CuMgBa in P4/nmm, No. 129 by HISS (remark: without LO-TO splitting) => highest phonon wavenumber at q = 0 (without LO–TO splitting) 231 cm^-1
CaPdO3 in C2/m by r2SCAN meta-GGA => static dielectric constant κ 20.5
NbInO4 in Pnc2, No. 30 by HSE06 hybrid DFT => theoretical energy band gap 4.90 eV
SnHfS2Te2 in P3m1, No. 156, ε_[11-20] = +3%, uniaxial by r2SCAN+D3(BJ) => lowest zone-centre optic mode frequency (negative when imaginary) 15.59 cm^-1
gamma-TiAl in P4/mmm, -2% uniaxial strain along [001] by PET-MAD-S 1.6 (machine-learned potential) => volume per atom 16.0 A^3/atom
MoGeP in P4/nmm by revTPSS => DOS within ~0.2 eV of E_F 0.761 states/eV per atom
HfCu2P2 in P-3m1, No. 164, pressure: 8 GPa by r2SCAN meta-GGA => volume per atom 14.4 A^3/atom
orthorhombic LuLaO3 by DFT (PBEsol) (remark: without LO-TO splitting) => highest phonon wavenumber at q = 0 (without LO–TO splitting) 624 cm^-1
NaSbF6 in R-3, No. 148 by PBEsol+D3(BJ) => electron effective mass m* 0.87 m_0
InZnScLu in I4/mmm, No. 139, biaxial ε_∥ = -1.5%, (110) plane by r2SCAN meta-GGA (remark: without LO-TO splitting) => highest phonon wavenumber at q = 0 (without LO–TO splitting) 213 cm^-1
Al4NP2As in P-4m2, No. 115 by MGGAC (remark: doubtful) => harmonic mean of the directional hole effective masses 0.418 m_0
AgLi3Ba4As4 in Imm2, No. 44, in the Ba4Li3AgP4 lattice by HSE06 hybrid DFT => theoretical energy band gap 1.21 eV